Simulation summary

Within r2SCAN, Tl3La2Br15 in R32 is found to have a calculated electronic band gap of 2.12 eV.
Within r2SCAN+U, KNaO$_{6}$V$_{2}$ in C2/c is found to have a magnetization M of 0.00 μB/atom.